Simulation summary

r2SCAN meta-GGA gives ThNi2H2 (P6/mmm) a minimum nickel–hydrogen bond distance d_min of 1.74 Å and a minimum thorium–hydrogen bond distance d_min of 2.50 Å.

HSE06 hybrid DFT predicts that La4GeTeS2 (P2/m) has a calculated fundamental gap including spin–orbit effects of 0.00 eV.

r²SCAN+rVV10 gives Ba3ZnIn (Cmcm) a number of 5p electrons per indium atom in filled states of 3.3 and a normalized first moment of the occupied In 5p projected density of states about E_F of -0.86 eV.

r2SCAN meta-GGA gives CaCu (Cmcm) an average net Bader charge per Ca atom of 1.30 e and an average net Bader charge per Cu atom of -1.30 e.

r2SCAN meta-GGA predicts that Sc7Cl12 (R3) has a maximum spin moment within an atomic sphere of 0.52 μB.

r2SCAN meta-GGA predicts that Sr3B2N4 (Pm-3m) has a mean Bader atomic volume of strontium of 18.0 Å^3, a mean Bader atomic volume of boron of 3.8 Å^3 and a mean Bader atomic volume of nitrogen of 21.7 Å^3.

r²SCAN+rVV10 predicts that C20H18CoN6O10 (P-1) has a magnetization M of 0.1 μB/atom.

r2SCAN meta-GGA gives Y2Rh2Cu (C2/c) a plasma frequency ω_p of 3.33 eV, a square root of the mean-square Fermi velocity of 4.22 ×10⁵ m/s, a product of resistivity and mean free path of 20.3 ×10⁻¹⁶ Ω m², a lowest Drude plasma frequency of 3.06 eV, a maximum plasma energy ħω_p of 3.53 eV and a resistivity–mean free path product along the best axis of 18.1 ×10⁻¹⁶ Ω m².